First-principles data

Crystal, Symmetry, System, Theory, Remark, Isotropic ²⁹Si hyperfine coupling a [MHz], Axial ²⁹Si hyperfine coupling b (A∥ = a + 2b) [MHz]
diamond cubic Si, Fd-3m, "Si-Ge pair (Si_i–Ge_Si), charge +1, spin 1/2, about Cs symmetry, nucleus: Si with 4 Si at 2.35 to 2.46 Å and 1 Ge at 2.43 Å, 2.42 Å from the atom with the most spin", r2SCAN on HSE06 geometries, this charge is never the stable one; the isotropic part lacks core polarization, -45.0, -2.13